Simulation summary

scalar-relativistic LDA gives a two-atom system of uncharged Cu and W in free space (lowest state found, impact parameter b = 0, vs. Ecm) (remark: not checked against measurements) a minimum internuclear distance at a collision energy of 300 eV of 0.858 Å, a minimum internuclear distance at a collision energy of 1000 eV of 0.649 Å and a minimum internuclear distance at a collision energy of 3000 eV of 0.4753 Å.
ωB97M-V//ωB97X-D3(BJ) gives gaseous GeBr2I⁺ (cation of: dibromoiodogermyl radical) a 2S+1 (ground state) of 1.
PBEsol predicts that wurtzite AlN with B on 16.7% of the cation sites and Y on 16.7% of the cation sites (stress-free, one quasi-random Al32B8Y8N48 cell, single domain) (remark: the same calculation in r2SCAN+rVV10 missed its lab check) has a piezoelectric charge coefficient (d33) of 11.6 pm/V, a piezoelectric charge coefficient (d31) of -5.2 pm/V, a piezoelectric charge coefficient (d15) of -4.2 pm/V and an effective piezoelectric coefficient d33,f of a clamped film along c of 7.38 pm/V.
PBEsol predicts that Fe on Si's site in 4H-SiC (space group P63mc) (4H polytype, hexagonal (h) Si site, charge -1, 5 unpaired electrons) has an on-site IFC of Fe (softest axis) of 16.4 eV/Å², an on-site IFC of Fe (intermediate axis) of 16.8 eV/Å² and an on-site spring constant k_max of iron in the direction of greatest stiffness of 16.8 eV/Å².
r2SCAN predicts that Ni substituting for Si at the (110) twin boundary in MnP-type NiSi (substituting for Si 1.0 Å from the boundary plane, one antisite atom per 0.68 nm²) (remark: not checked against measurements) has an impurity segregation energy with respect to a substitutional lattice site in bulk NiSi (negative if bound) of -0.65 eV.
DD-r2SCAN gives N_i in monoclinic IGZO (space group P2/m) (ordered-cation model, N↑ − N↓ equivalent to 0 μB at q = +3 and 1 μB at q = +2) (remark: an unsure charge correction; from an extrapolated curve; such barriers missed their lab check, and real ones can be far lower) a classical electron capture barrier at charge +3 from the configuration coordinate diagram of 0.23 eV.
r2SCAN with HSE06 band edges predicts that Ru_i in indium nitride (remark: a lower state may be missing; a further charge may be stable; a charge may not be stable; this method missed its lab check) has a highest stable defect charge state of 4 e.
r2SCAN+rVV10 gives a slab model of the orthorhombic Pbcn ZrO2 (100) surface (free-standing, 5 cation layers) (pristine surface, indexed using lattice parameters 5.0, 5.6 and 5.2 Å) (remark: not checked against measurements; the Pbcn crystal isn't quite a minimum; it may have no barrier to the lower form; only metastable) a mean cation–O bond length for 2-coordinate O at the surface of 1.98 Å, a ⟨q_Bader⟩ of surface O_2c of -1.20 e, a mean cation–O bond length for 3-coordinate O at the surface of 2.21 Å and a ⟨q_Bader⟩ of surface O_3c of -1.39 e.